Calculated properties

* FeNb2S6, two-dimensional crystal: HSE06 hybrid DFT density of states within about 0.4 eV of the Fermi level 0.086 states/eV per atom, spin polarisation near the Fermi level 29.06 %, largest spin moment on one atom 2.513 μB
* ordered In0.25Al0.25Ga0.5P0.5Sb0.5 in P1, triclinic: HSE06 hybrid DFT (remark: doubtful) mean electron mass 0.10 m_e
* Ni2Zr2Ge3(0 1 0) in Cmcm, orthorhombic, 8.5 Å slab: N12 density of states within about 0.2 eV of the Fermi level 0.733 states/eV per atom
* LiNbTe2 in P6_3/mmc, hexagonal, neutral Te-on-Li antisite, 32-atom host supercell: r2SCAN meta-GGA (remark: doubtful) net spin moment of the cell 1 μB, largest spin moment on one atom 0.229 μB
* Na4TlI5(0 1 0) in Immm, orthorhombic, 13.2 Å slab: DFT (PBEsol) calculated band gap 3.38 eV
* PbHfO3 in R-3, rhombohedral: DFT (PBEsol) lattice constant a 5.511 Å, lattice constant c 18.78 Å, density 8.746 g/cm³, mean distance to the nearest neighbour 2.118 Å, shortest distance between two atoms 2.076 Å
* Ta5W3(1 1 0) in P4/mmm, tetragonal, 9.1 Å slab: r2SCAN meta-GGA surface energy 2.90 J/m2
* Ca2VMnO7 in Cm, monoclinic, neutral O vacancy (site 4 of 5), 33-atom host supercell: HSE06 hybrid DFT calculated widest gap near the Fermi level 2.980 eV, calculated gap between filled and empty levels 2.980 eV, net spin moment of the cell 8 μB, largest spin moment on one atom 2.471 μB
* alpha′-Ga2S3 in Cc, monoclinic: WC calculated widest gap near the Fermi level 1.823 eV, calculated gap between filled and empty levels 1.823 eV; vs experiment: optical gap = 3.44 eV (α, monoclinic)
* TiTa4NbC6 in P3m1, trigonal, neutral Ta vacancy (site 3 of 4), 48-atom simulation cell, with respect to the elemental phases: PET-MAD-S 1.6 (machine-learned potential) defect formation energy 3.99 eV
* Mo5S3Se7 in Cm: PET-OMAD-S+D3(BJ) (machine-learned potential) bulk modulus 73 GPa
* AuCu4Zn4 in I4/mmm, tetragonal, In atom occupying a Zn lattice site, 1/12 substitution: r2SCAN meta-GGA density of states within about 0.4 eV of the Fermi level 0.263 states/eV per atom
* Ti5Ge2Si in Fmmm, orthorhombic, neutral Si-on-Ti antisite (11-fold site), 32-atom simulation cell, with respect to the elemental phases: MACE-MPA-0 (machine-learned potential) defect formation energy 1.41 eV
* InAl8(1 0 0) in I4/mmm, tetragonal, 17.6 Å slab: MS1 work function 4.07 eV
* Nb4Ru5Zn in P4/mmm, tetragonal: HSE06 hybrid DFT (remark: doubtful: it includes the strain energy of another functional's geometry) energy of formation -0.41 eV/atom
* NaAgZnCdIn2S6 in Pm, monoclinic: DFT (PBEsol) hole mass (harmonic mean over directions) 0.417 m_e, shear modulus (Hill average) 14.95 GPa, Young's modulus (Hill average) 41.05 GPa, highest zone-centre vibration of the computed cell 355.9 cm⁻¹, energy of mixing from NaAgCd2In2S6 and NaAgZn2In2S6 in the Pm structure 1.429 meV/atom, Poisson's ratio (Hill average) 0.373
* BaAg2Al2 in P4/nmm, (100) surface, 4.6 Å film: r2SCAN meta-GGA density of states within about 0.2 eV of the Fermi level 0.523 states/eV per atom
* La4RuIr(1 0 0) in Cmmm, orthorhombic, 9.4 Å slab: PET-OMat-S (machine-learned potential) surface energy 0.54 J/m2
* YRuRh2C in P4/mmm, tetragonal, neutral Rh vacancy, 30-atom simulation cell, with respect to the elemental phases: r2SCAN meta-GGA defect formation energy 1.02 eV
* SrSi7P10 in P1, triclinic: HSE06 hybrid DFT calculated widest gap near the Fermi level 1.329 eV, calculated gap between filled and empty levels 1.329 eV
* Hf5NbFe4(1 0 1) in P4/mmm, tetragonal, 6.1 Å slab: DFT (PBEsol) mean distance to the nearest neighbour 2.455 Å, distance between the film's outermost nuclei 5.658 Å, shortest distance between two atoms 2.239 Å
* TiPtPd in Pnma, orthorhombic, neutral Pd vacancy, 24-atom host supercell: r2SCAN meta-GGA density of states within about 0.4 eV of the Fermi level 0.636 states/eV per atom
* Fr3Bi in Fm-3m, (110) surface, 13.3 Å film: r2SCAN meta-GGA ionization energy 2.07 eV
* EuFCl(1 0 0) in P4/nmm, tetragonal, 10.1 Å slab: DFT (PBEsol) surface energy 0.54 J/m2